compound, system, method, remark, result
amorphous InGaZnO4 with a surface OH density of 6.9 nm⁻², "surface Zn atom (bonded to 4 O; 2.5 Å below the adsorbate-free surface's top heavy atom) beside reacted ClF3 (split into ClF2O (with O from the slab, on In) and F (on In)), surface concentration Γ = 0.86 nm⁻²", r2SCAN on r2SCAN+rVV10 geometries, "one small patch, and a learned potential made the glass; the surface is metastable, as it has a lower form; other products may be lower", "Bader charge of Zn (ground state) 1.31 e; Bader charge of Zn (with the core hole, counting its charge) 1.90 e"
an extra Zn atom in amorphous silicon oxycarbide with 9% C and no H, "charge 0, mean over cells", r2SCAN meta-GGA, the glass is a bond-switching model, Bader charge of Zn (at the transition state of migration) 0.38 e; net spin moment (at the transition state of migration) 0 μB; distance from Zn to its nearest atom (at the transition state of migration) 2.34 Å; strain energy of the glass (at the transition state of migration) 1.71 eV